AlAs(110) clean surface, neutral S atom on As's site, 1.36 nm² slab cell by r²SCAN+rVV10 (remark: this method missed its lab check; may include the trapping of the dopant's carrier) -> segregation energy from the sixth atomic layer to the top atomic layer (negative if favourable) -0.83 eV, segregation energy from the sixth atomic layer to the second atomic layer (negative if favourable) -0.20 eV, segregation energy from the sixth atomic layer to the third atomic layer (negative if favourable) -0.31 eV, segregation energy from the sixth atomic layer to the fourth atomic layer (negative if favourable) -0.24 eV
GaP(110) clean surface, neutral B atom on Ga's site, 1.25 nm² slab cell by HSE06-D3(BJ)//r²SCAN+rVV10 (remark: r2SCAN+rVV10 missed its lab check) -> segregation energy from the sixth atomic layer to the top atomic layer (negative if favourable) -0.14 eV, segregation energy from the sixth atomic layer to the second atomic layer (negative if favourable) -0.17 eV, segregation energy from the sixth atomic layer to the third atomic layer (negative if favourable) -0.06 eV, segregation energy from the sixth atomic layer to the fourth atomic layer (negative if favourable) -0.03 eV
InP(110) clean surface, neutral Te atom on P's site, 1.47 nm² slab cell by r²SCAN+rVV10 (remark: this method missed its lab check; may include the trapping of the dopant's carrier) -> segregation energy from the sixth atomic layer to the top atomic layer (negative if favourable) -1.38 eV, segregation energy from the sixth atomic layer to the second atomic layer (negative if favourable) -0.57 eV, segregation energy from the sixth atomic layer to the third atomic layer (negative if favourable) -0.44 eV, segregation energy from the sixth atomic layer to the fourth atomic layer (negative if favourable) -0.21 eV
InP(110) clean surface, neutral N atom on P's site, 1.47 nm² slab cell by ωB97M-V//r²SCAN+rVV10 (remark: r2SCAN+rVV10 missed its lab check) -> segregation energy from the sixth atomic layer to the top atomic layer (negative if favourable) 0.05 eV, segregation energy from the sixth atomic layer to the second atomic layer (negative if favourable) -0.20 eV, segregation energy from the sixth atomic layer to the third atomic layer (negative if favourable) 0.10 eV, segregation energy from the sixth atomic layer to the fourth atomic layer (negative if favourable) -0.02 eV